Q: What does harmonic transition-state theory on rev-vdW-DF2 give for the reaction Rh(acac)(cod)* + O* → Rh(CH3C(O)CHC(CH2)O)(cod)* + OH* on Rh(111) precovered with 5.1 O per nm² (1.57 nm² cell, acac: acetylacetonate, cod: 1,5-cyclooctadiene) (remark: this method missed its lab check on clean surfaces' barriers; may be too fast, as any rise to the separated fragments isn't counted)?
A: The log10 of the forward rate coefficient in s⁻¹ per surface site at 200 °C, for unit coverages of the reactants is 6.0, the log10 of the forward rate coefficient in s⁻¹ per surface site at 300 °C, for unit coverages of the reactants is 7.1 and the log10 of the forward rate coefficient in s⁻¹ per surface site at 400 °C, for unit coverages of the reactants is 8.0.

Q: What does harmonic transition-state theory on RPBE//rev-vdW-DF2 give for MoF5* → MoF4* + F* on H-precovered, Si-terminated Mo3Si(110) (14.8 H/nm²) (1.35 nm² cell) (remark: the layer rearranges into a higher form than its reference, and a lower one may exist; it may split as it lands; may be too fast, as any rise to the separated fragments isn't counted; further bonds break past the saddle)?
A: The log10 of the rate constant of the forward reaction in s⁻¹ at 200 °C is 10.0, the log10 of the rate constant of the forward reaction in s⁻¹ at 300 °C is 10.5 and the log10 of the rate constant of the forward reaction in s⁻¹ at 400 °C is 10.9.

Q: What does harmonic transition-state theory on rev-vdW-DF2 give for breakdown of HCOOH* into HCO* and OH* on an Mo(321) surface carrying a preadsorbed F layer of 10.8 atoms per nm² (1.11 nm² cell) (remark: this method missed its lab check on clean surfaces' barriers)?
A: The log10 of the rate constant of the forward reaction in s⁻¹ at 200 °C is 8.3, the log10 of the rate constant of the forward reaction in s⁻¹ at 300 °C is 8.9 and the log10 of the rate constant of the forward reaction in s⁻¹ at 400 °C is 9.4.

Q: What does harmonic transition-state theory on RPBE//rev-vdW-DF2 give for the reaction Co(iPr-amd)2* + H* → Co(iPr-amd)* + HiPr-amd* on Co(0001) (HiPr-amd: N,N'-diisopropylacetamidine, iPr-amd: N,N'-diisopropylacetamidinate) (remark: a lower minimum lies just before the saddle; DFT didn't follow the whole path)?
A: The log10 of the forward rate coefficient in s⁻¹ per surface site at 200 °C, for unit coverages of the reactants is 6.7, the log10 of the forward rate coefficient in s⁻¹ per surface site at 300 °C, for unit coverages of the reactants is 8.0 and the log10 of the forward rate coefficient in s⁻¹ per surface site at 400 °C, for unit coverages of the reactants is 9.0.

Task: estimate the harmonic transition-state theory on optB88-vdW//rev-vdW-DF2 result for H atom transfer from adsorbed CH3N(CH3)CH2CHNCH2 to the Al-terminated NiAl(100) surface, leaving CH3N(CH3)CH2CHNCH* (remark: the same calculation in rev-vdW-DF2 missed its lab check on barriers).
Answer: log10 of the rate constant of the forward reaction in s⁻¹ at 200 °C 9.6, log10 of the rate constant of the forward reaction in s⁻¹ at 300 °C 10.2, log10 of the rate constant of the forward reaction in s⁻¹ at 400 °C 10.6 and log10 of the reverse rate coefficient in s⁻¹ per surface site at 300 °C, for unit coverages of the reacting species 7.7

Task: estimate the harmonic transition-state theory on r2SCAN+rVV10//rev-vdW-DF2 result for the surface reaction Si2Cl6(ads) → 2 SiCl3(ads) on Si-terminated tetragonal MoSi2(112) with 6.5 Cl per nm² coadsorbed (1.24 nm² cell) (remark: the same calculation in rev-vdW-DF2 missed its lab check on clean surfaces' barriers; the surface itself rearranges; the layer rearranges into a higher form than its reference, and a lower one may exist; may include a further rebuilding of the surface; a lower path, on which other bonds change too, may exist; may be too fast, as any rise to the separated fragments isn't counted).
Answer: log10 of the rate constant of the forward reaction in s⁻¹ at 200 °C -29.5, log10 of the rate constant of the forward reaction in s⁻¹ at 300 °C -22.4, log10 of the rate constant of the forward reaction in s⁻¹ at 400 °C -17.4 and log10(s_r) at 300 °C, with s_r the reactive sticking coefficient without blocking by the layer -35.1

Q: What does harmonic transition-state theory on rev-vdW-DF2 give for the reaction IrF6* → IrF5* + F* on Al/Ir-terminated IrAl(110) precovered with 7.8 H per nm² (1.02 nm² cell) (remark: this method missed its lab check on clean surfaces' barriers; the layer rearranges into a higher form than its reference, and a lower one may exist; an adsorbed state may be short-lived; may be too fast, as any rise to the separated fragments isn't counted)?
A: The log10 of the rate constant of the forward reaction in s⁻¹ at 200 °C is 12.4, the log10 of the rate constant of the forward reaction in s⁻¹ at 300 °C is 12.4 and the log10 of the rate constant of the forward reaction in s⁻¹ at 400 °C is 12.4.

Q: What does harmonic transition-state theory on optB88-vdW//rev-vdW-DF2 give for the elementary step NH3(ads) + F(ads) → NH2(ads) + HF(ads) on Si-terminated ZrSi2(021) with axes c < a < b (remark: the same calculation in rev-vdW-DF2 missed its lab check on barriers)?
A: The log10 of the forward rate coefficient in s⁻¹ per surface site at 200 °C, for unit coverages of the reactants is 2.0, the log10 of the forward rate coefficient in s⁻¹ per surface site at 300 °C, for unit coverages of the reactants is 3.8, the log10 of the forward rate coefficient in s⁻¹ per surface site at 400 °C, for unit coverages of the reactants is 5.1 and the log10 of the reverse rate coefficient in s⁻¹ per surface site at 300 °C, for unit coverages of the reacting species is 7.9.

Task: estimate the harmonic transition-state theory on r2SCAN+rVV10//rev-vdW-DF2 result for Hf(CH3O)(CH3)* decomposition to Hf(CH3)* and CH3O* over the Si-terminated (210) facet of HfSi (lattice parameters ordered b < c < a) (remark: the same calculation in rev-vdW-DF2 missed its lab check on barriers).
Answer: log10 of the rate constant of the forward reaction in s⁻¹ at 200 °C -5.6, log10 of the rate constant of the forward reaction in s⁻¹ at 300 °C -2.4, log10 of the rate constant of the forward reaction in s⁻¹ at 400 °C -0.1 and log10 of the reverse rate coefficient in s⁻¹ per surface site at 300 °C, for unit coverages of the reacting species 7.4

Q: What does harmonic transition-state theory on r2SCAN+rVV10//rev-vdW-DF2 give for the reaction Al(CH3)3* → Al(CH3)2* + CH3* on Al-terminated RuAl(100) precovered with 1.2 (EtCp) per nm² (1.61 nm² cell) (remark: the same calculation in rev-vdW-DF2 missed its lab check on clean surfaces' barriers; the barrier may be too high, as the path starts above the reactants' lowest state; the saddle has no imaginary mode on a rigid slab; the layer rearranges into a higher form than its reference, and a lower one may exist; the search may have missed a lower arrangement of the layer; may be too fast, as any rise to the separated fragments isn't counted)?
A: The log10 of the rate constant of the forward reaction in s⁻¹ at 200 °C is 5.0, the log10 of the rate constant of the forward reaction in s⁻¹ at 300 °C is 6.4, the log10 of the rate constant of the forward reaction in s⁻¹ at 400 °C is 7.3 and the log10(s_r) at 300 °C, with s_r the reactive sticking coefficient without blocking by the layer is -0.4.

Q: What does harmonic transition-state theory on rev-vdW-DF2 give for the reaction Ru(CH2CHCHCH2)(PhEt)* → Ru(cyclo[C(CHCH3)CHCHCHCHCH])(CH2CHCHCH2)* + H* on Ru(0001) precovered with 7.5 NH per nm² (1.59 nm² cell, PhEt: ethylbenzene) (remark: this method missed its lab check on clean surfaces' barriers; an adsorbate's ring lies on the surface, and has nearly left its metal; the layer has a lower arrangement that the search missed; may be too fast, as any rise to the separated fragments isn't counted)?
A: The log10 of the rate constant of the forward reaction in s⁻¹ at 200 °C is 7.9, the log10 of the rate constant of the forward reaction in s⁻¹ at 300 °C is 8.7 and the log10 of the rate constant of the forward reaction in s⁻¹ at 400 °C is 9.3.

Task: estimate the harmonic transition-state theory on optB88-vdW//rev-vdW-DF2 result for the surface reaction SiCl4_ads → SiCl3_ads + Cl_ads on Ti5Si3(0001), Si/Ti termination (remark: the same calculation in rev-vdW-DF2 missed its lab check on barriers; the program warned about an electronic state; the barrier may be too low, as DFT didn't follow the whole path).
Answer: log10 of the rate constant of the forward reaction in s⁻¹ at 200 °C 12.3, log10 of the rate constant of the forward reaction in s⁻¹ at 300 °C 12.3, log10 of the rate constant of the forward reaction in s⁻¹ at 400 °C 12.3, log10 of the reverse rate coefficient in s⁻¹ per surface site at 300 °C, for unit coverages of the reacting species -7.8 and log10 of the reactive sticking probability at 300 °C 0.0

Task: estimate the harmonic transition-state theory on RPBE//rev-vdW-DF2 result for CCCH2CHC(O)O* + O* -> CCCH2CC(O)O* + OH* on Ir (100).
Answer: log10 of the forward rate coefficient in s⁻¹ per surface site at 200 °C, for unit coverages of the reactants 3.0, log10 of the forward rate coefficient in s⁻¹ per surface site at 300 °C, for unit coverages of the reactants 4.8, log10 of the forward rate coefficient in s⁻¹ per surface site at 400 °C, for unit coverages of the reactants 6.1 and log10 of the reverse rate coefficient in s⁻¹ per surface site at 300 °C, for unit coverages of the reacting species 0.2

Q: What does harmonic transition-state theory on RPBE//rev-vdW-DF2 give for the dissociation of adsorbed CHCHCH into adsorbed C2H2 and CH on the Al-terminated Ni2Al3(10-11) surface (remark: a much lower path may exist)?
A: The log10 of the rate constant of the forward reaction in s⁻¹ at 200 °C is -2.5, the log10 of the rate constant of the forward reaction in s⁻¹ at 300 °C is 0.2, the log10 of the rate constant of the forward reaction in s⁻¹ at 400 °C is 2.1 and the log10 of the reverse rate coefficient in s⁻¹ per surface site at 300 °C, for unit coverages of the reacting species is -5.8.

Q: What does harmonic transition-state theory on r2SCAN+rVV10//rev-vdW-DF2 give for the reaction SiHCl3* → SiCl3* + H* on Si-terminated C54-TiSi2(111) precovered with 4.4 CH3CH(CH3)O per nm² (1.36 nm² cell) (remark: the same calculation in rev-vdW-DF2 missed its lab check on clean surfaces' barriers; the surface itself rearranges; the layer rearranges into a lower form than its reference; the layer has a lower arrangement that the search missed; the barrier may be too high, as the path starts above the reactants' lowest state; counts from the reactant's rearranged layer; the top may be too high, as its layer is in a higher form than the reactant's; the search may have missed a lower arrangement of the layer; the barrier may be too low, as DFT didn't follow the whole path; may be too fast, as any rise to the separated fragments isn't counted)?
A: The log10 of the rate constant of the forward reaction in s⁻¹ at 200 °C is -5.2, the log10 of the rate constant of the forward reaction in s⁻¹ at 300 °C is -2.1 and the log10 of the rate constant of the forward reaction in s⁻¹ at 400 °C is 0.2.

Task: estimate the harmonic transition-state theory on rev-vdW-DF2 result for dissociation of adsorbed AlH(CH3)2I into adsorbed AlH(CH3)I and CH3 on the (101) surface of θ-CuAl2, Al/Cu-terminated (remark: this method missed its lab check on barriers; a bond is so stretched that an adsorbate may be little more than its pieces; the surface itself rearranges; the barrier may be far too high, as the path may not begin at the reactant's lowest pose).
Answer: log10 of the rate constant of the forward reaction in s⁻¹ at 200 °C 3.1, log10 of the rate constant of the forward reaction in s⁻¹ at 300 °C 4.6 and log10 of the rate constant of the forward reaction in s⁻¹ at 400 °C 5.7